Formula & Symmetry & Case & Functional & Workfunction [eV] \\
\hline
tetragonal Hf1 In1 Pt1 Rh1 & I$\bar{4}$m2, #119 & (100) surface plane, t$_{film}$ = 4.2 Å & r²SCAN & 4.19 \\
Sr2CaAg6 & P6/mmm & (10-10) surface, 14.1 Å film & r²SCAN & 3.23 \\
hexagonal Cu1 Ge1 Sr1 & P$\bar{6}$m2, #187 & (11$\bar{2}$0) surface plane, t$_{film}$ = 10.4 Å & GGA-PBEsol & 3.46 \\
orthorhombic Ge1 Ir1 Ti1 & Pnma, #62 & (001) surface plane, t$_{film}$ = 14.7 Å & GGA-PBEsol & 4.22 \\
Hf3 S4 Se6 Ti2 & - & Ga-on-Ti substitution (Ga$_{\mathrm{Ti}}$) (next to 1 S and 5 Se) in a sheet, 1 out of 4 & r²SCAN & 6.32 \\
orthorhombic Cu2 Y3 & Cmmm, #65 & (100) surface plane, t$_{film}$ = 4.4 Å & LDA & 3.25 \\
tetragonal Al4 Ir1 Ni2 Pt1 & I4mm, #107 & (100) surface plane, t$_{film}$ = 10.1 Å & HSE & 4.95 \\
monoclinic Al8 Cu1 Rh2 & C2/m, #12 & (010) surface plane, t$_{film}$ = 13.6 Å & r2SCAN+SOC & 4.37 \\
HfIrSn & - & (110) film, about 9 Å thick, with Co for the outermost Ir & GGA-PBEsol & 3.91 \\
tetragonal Cu1 In1 Ni2 & I4/mmm, #139 & (100) surface plane, t$_{film}$ = 5.8 Å & GGA-PBEsol & 4.54 \\
BaPd2SnSb & P4/nmm & (100) surface, 7.0 Å film & r²SCAN & 3.53 \\
Cl6 K2 Tc1 & - & (111) film, thickness t ≈ 11 Å & LDA & 5.46 \\
tetragonal Cu4 Ni2 Sc1 & I4/mmm, #139 & (101) surface plane, t$_{film}$ = 3.7 Å & GGA-PBEsol & 4.81 \\
orthorhombic Fe5 Ir1 & Cmmm, #65 & (100) surface plane, t$_{film}$ = 6.1 Å & HISS & 4.66 \\
tetragonal Hf2 Sb1 & I4/mmm, #139 & (001) surface plane, t$_{film}$ = 14.2 Å & HLE17 & 4.20 \\
Cu5 Ta1 & - & (101) film, t$_{film}$ ≈ 10 Å, surface ∥ parent {301}_tet, Rh replacing the outermost Cu & r²SCAN & 4.73 \\